Simulation summary

With DFT-r2SCAN, we obtain for fcc Cu Σ9 (221)[1-10] symmetrical tilt grain boundary with Cl impurity (solute on the Cu site 0.5 Å away from the interface plane, boundary area of 0.77 nm² per solute atom) (remark: this method missed its lab check) a solute segregation energy, referenced to a substitutional site in bulk Cu (negative values favour segregation) of -0.78 eV. With transition-state theory on HSE06-D3(BJ)//r²SCAN+rVV10, we obtain for the etch step NF3(g) → 2 F (each on 1 Hf) + NF (on 1 O) (NF3 breaking its N-F bond) on bare amorphous HfO2 (1.19 nm² cell) (remark: not checked against measurements; one patch of a glass that a learned potential made) a common logarithm of the reaction frequency per free site in s⁻¹ at 25 °C, gas supplied at 1 Torr of 2.6, a common logarithm of the reaction frequency per free site in s⁻¹ at 250 °C, gas supplied at 1 Torr of 2.2, a common logarithm of the reaction frequency per free site in s⁻¹ at 600 °C, gas supplied at 1 Torr of 2.1, a log10 of the kinetic constant in s⁻¹ for the adsorbed molecule passing over the barrier at 25 °C of 6.8, a log10 of the kinetic constant in s⁻¹ for the adsorbed molecule passing over the barrier at 250 °C of 9.3 and a log10 of the kinetic constant in s⁻¹ for the adsorbed molecule passing over the barrier at 600 °C of 10.6. Calculations on a Hf atom (in Cl3Hf; bonded to 3 Cl, and to 3 Ru of the surface) of the adsorbed product of the step HfCl4 → HfCl3* + Cl* on clean (0001) surface of ruthenium (adsorbate coverage of 0.99 per nm²) with PBEsol ΔSCF on r²SCAN+rVV10 geometries (remark: not checked against measurements; the product may have lower forms; less sure for a transition metal in a compound) yield a ΔE_B(Hf 4f7/2) relative to Hf bound to 4 Cl in HfCl4(g), with the adsorbate-free work function φ added to the Fermi-referenced E_B of -3.30 eV. Calculations on Mo(NH2)I4* → Mo(NH2)I3* + I* on the Mo/N-terminated β-Mo2N(001) surface with harmonic transition-state theory on optB88-vdW//rev-vdW-DF2 (remark: the same calculation in rev-vdW-DF2 missed its lab check on barriers; the program warned about an electronic state; close to its periodic image, so may depend on the cell's size; no saddle, as the path falls straight to the products) yield a lg(k_rev/s⁻¹) at 300 °C, site-normalised, unit coverages of 1.2.